Crystal	Case	Method	Remark	Result
interstitial H at the asymmetric 70° grain boundary (10 -6 -4 1)/(8 -6 -2 -9) in hcp Ru	site ranked 102 of 112 from the most stable by a learned potential, 0.99 solute atoms per nm²	r2SCAN + Landauer transport	this method missed its lab check on pure metals' clean boundaries	added area-specific resistance vs. the undoped boundary 0.059 fΩ m²; resistance–area product (RA) 0.819 fΩ m²; mean electron reflectivity seen from the (10 -6 -4 1) grain 53.6 %; mean electron reflectivity seen from the (8 -6 -2 -9) grain 59.2 %; G/A (Landauer) 0.6885 ×10¹⁵ S/m²
silver-containing Σ = 3 (111)[1-10] symmetrical tilt (coherent twin) boundary in face-centred cubic Cu	substituting for Cu, 3.01 solute atoms per nm²	LAK + Landauer transport	the same calculation in r2SCAN missed its lab check on pure metals' clean boundaries; the solute hardly binds there; the solute's site lies off the boundary plane; may not be converged	added area-specific resistance vs. the undoped boundary 0.0313 fΩ m²; resistance–area product (RA) 0.0570 fΩ m²; average electron reflection coefficient 5.97 %; G/A (Landauer) 1.049 ×10¹⁵ S/m²
interstitial C at the asymmetric 40.5° grain boundary (5 -14 3)/(-5 -13 6) (Σ23) in bcc Mo	site ranked 78 of 82 from the most stable by a learned potential, 0.66 solute atoms per nm²	LAK + Landauer transport	the same calculation in r2SCAN missed its lab check on pure metals' clean boundaries	added area-specific resistance vs. the undoped boundary 0.111 fΩ m²; resistance–area product (RA) 1.09 fΩ m²; mean electron reflectivity seen from the (5 -14 3) grain 56.4 %; mean electron reflectivity seen from the (-5 -13 6) grain 55.6 %; G/A (Landauer) 0.5157 ×10¹⁵ S/m²
CsCl-type RuAl Σ3 (112)[1-10] symmetric tilt boundary with Mo replacing Ru	1.15 solute atoms per nm²	LAK + Landauer transport	the same calculation in r2SCAN missed its lab check on pure metals' clean boundaries; may not be converged	added area-specific resistance vs. the undoped boundary 0.152 fΩ m²; resistance–area product (RA) 0.849 fΩ m²; average electron reflection coefficient 53.7 %; G/A (Landauer) 0.6320 ×10¹⁵ S/m²
manganese replacing nickel at a Σ5 (310)[001] symmetrical tilt boundary in CsCl-structured NiAl	1.29 solute atoms per nm²	PBEsol + Landauer transport	the same calculation in r2SCAN missed its lab check on pure metals' clean boundaries; what a magnetic solute adds depends strongly on the functional; may not be converged	added area-specific resistance vs. the undoped boundary 0.175 fΩ m²; resistance–area product (RA) 0.731 fΩ m²; average electron reflection coefficient 42.4 %; G/A (Landauer) 0.5800 ×10¹⁵ S/m²
O impurity at an interstitial site in the Σ75 asymmetric GB of fcc Rh, θ = 52.2°, (3 -4 0)/(2 -11 10)	site ranked 52 of 164 from the most stable by a learned potential, 0.92 solute atoms per nm²	r2SCAN + Landauer transport	this method missed its lab check on pure metals' clean boundaries; the solute changed the boundary's structure	added area-specific resistance vs. the undoped boundary 0.002 fΩ m²; resistance–area product (RA) 0.416 fΩ m²; mean electron reflectivity seen from the (3 -4 0) grain 49.5 %; mean electron reflectivity seen from the (2 -11 10) grain 48.9 %; G/A (Landauer) 1.183 ×10¹⁵ S/m²
sulfur impurity at the Σ5 (210)[001] symmetric tilt boundary in fcc iridium	substituting for Ir, 3.03 solute atoms per nm²	LAK + Landauer transport	the same calculation in r2SCAN missed its lab check on pure metals' clean boundaries; the solute changed the boundary's structure; may not be converged	added area-specific resistance vs. the undoped boundary 0.369 fΩ m²; resistance–area product (RA) 0.854 fΩ m²; average electron reflection coefficient 63.3 %; G/A (Landauer) 0.7411 ×10¹⁵ S/m²